First-principles data

PBEsol on HSE06 geometries run on AlN (aluminum nitride), vacancy-yttrium pair (V_N–Y_Al), charge +2, spin 1/2, about Cs symmetry, nucleus: Al with 4 N at 1.86 to 1.91 Å, 2.92 Å from the atom with the most spin, mean of 2 alike finished: quadrupole coupling eQVzz/h of ²⁷Al = -3.74 MHz, net spin on the atom (in its Voronoi cell) = 0.004 electrons
GGA-PBEsol run on zinc blende Al0.75Sc0.25N co-doped with 8.33% Mg and 8.33% Si on the cation sites, fully relaxed, single Al28Sc12Si4Mg4N48 SQS (remark: not checked against measurements) finished: energy relative to the wurtzite phase = 103.4 meV per formula unit
HSE06 on r²SCAN geometries run on amorphous Ga-Zn oxide (Ga:Zn = 5:1), O atom (bonded to 3 Ga at 1.90 to 1.98 Å), defect-free, quenched sample 6 (remark: such values missed their lab check; a learned potential made the glass) finished: quadrupole coupling C_Q of ¹⁷O = 3.51 MHz
LAK ΔSCF on r²SCAN geometries run on amorphous In-Ga-Zn oxide (In:Ga:Zn = 1:4:1), O atom (neighbours Ga at 1.84 Å (which has 4 O), Ga at 1.95 Å (5 O), Ga at 2.06 Å (5 O); 3.13 Å from the defect) at an O vacancy (charge 0; the missing O was bonded to 1 In, 1 Ga and 1 Zn; nearest metals Ga at 1.5 Å, In at 1.6 Å, Zn at 2.2 Å, Ga at 3.3 Å and Ga at 3.6 Å) (remark: not checked against measurements; a learned potential made the glass) finished: core-level O 1s binding-energy shift (relative to its element's mean in the defect-free film) = 0.21 eV
HSE06 ΔSCF on r²SCAN+rVV10 geometries run on amorphous Si3N4 with 4.3 NH2 and 4.3 NH per nm², C atom (in C5HF6O2, which has no bond to the surface; bonded to O and 2 C; one of 2 alike) of reacted hexafluoroacetylacetone (enol) (split into C5HF6O2 (with no bond to the surface) and H (on N)), coverage 0.86 per nm² (remark: not checked against measurements; one small patch, and a learned potential made the glass; the surface is metastable, as it has a lower form; other products may be lower; less sure, as electrons probably drifted into a level that the hole pulls down) finished: core-level C 1s binding-energy shift (relative to C bonded to O and 2 C in gaseous Hhfac, a mean over 2 such atoms) = -3.21 eV
r²SCAN+rVV10 run on wz-GaN:Ca,Zr with 8.33% Ca and 8.33% Zr as percentages of all cation sites, biaxially strained (-2%) (0001) film, single Ga40Ca4Zr4N48 SQS, coherent polarization reversal through the layered hexagonal phase (remark: this method missed its lab check; real films switch at far lower fields) finished: intrinsic coercive field from the path's steepest slope (forward) = 44.0 MV/cm, intrinsic coercive field from the path's steepest slope (backward) = 43.1 MV/cm
HSE06 hybrid DFT run on cubic SrTiO3, gold at the strontium position (Au_Sr), μi = μi(pure element) for every species (remark: not checked against measurements) finished: formation energy with Fermi level in mid gap = 8.43 eV, most stable charge with Fermi level in mid gap = 1 e, formation energy with Fermi level at valence band top (charge +1) = 6.77 eV, formation energy with Fermi level at valence band top (charge -1) = 10.30 eV
r²SCAN + T-matrix and Boltzmann transport run on α-Ga2O3, interstitial copper atom (Cu_i), N_defect = 1e20 cm^-3, charge state +1, free-carrier scattering omitted (remark: this method missed its lab check on dopants that give free carriers; the defect's scattering is probably a little low; rough, as an atom is too loosely held to be harmonic) finished: mean phonon-defect scattering rate (1.5 THz) = 4.2 ns⁻¹, mean phonon-defect scattering rate (2 THz) = 15 ns⁻¹, mean phonon-defect scattering rate (3 THz) = 100 ns⁻¹, mean phonon-defect scattering rate (4 THz) = 89 ns⁻¹, mean phonon-defect scattering rate (6 THz) = 86 ns⁻¹, mean phonon-defect scattering rate (8 THz) = 130 ns⁻¹
r2SCAN meta-GGA run on Y segregant at the Al-terminated Cu(111)/α-Al2O3(0001) coincidence interface, substituting on the most compressed Cu site, one solute atom per 0.72 nm², matched at 13:4 surface cells, rotated by 13.9°, Al2O3 strained by -4.2% and -4.2% (remark: not checked against measurements; an idealized interface, with no sites tried inside the Al2O3; the cell's two interfaces act on each other across the thin layer; a lower, rearranged form isn't counted) finished: segregation energy from a substitutional site in bulk Cu (negative if bound) = -2.83 eV
r2SCAN meta-GGA run on substitutional B on the Ta site in amorphous Ru37Ta37N26, avg. over sites (remark: not checked against measurements; a learned potential made the glass; only 1 site gave a value; sites were chosen for an easy hop of the host's atom) finished: barrier to hop into a neighbouring Ta vacancy = 0.39 eV
HISS run on monoclinic ZrO2 (space group P21/c), Mn on Zr's site, net spin 3 μB at charge 0 and 4 μB at charge -1 (remark: from an extrapolated curve; such barriers missed their lab check, and real ones can be far lower) finished: classical capture barrier from the configuration-coordinate curves (electron capture at charge 0) = 1.27 eV
r²SCAN-D4//ωB97X-D3(BJ) run on gas-phase silyl group transfer between Ti(CH3)Cl3 and SiHCl3 producing Ti(SiCl3)Cl3 and CH4 (remark: not checked against measurements) finished: reaction enthalpy at 298 K = -0.2 kJ/mol